## monoclinic ordered K₀.₅Li₀.₅HO in Pm, -3% biaxial strain in the (100) plane, other dimensions held
HSE06@PBE results
calculated energy gap: 4.8 eV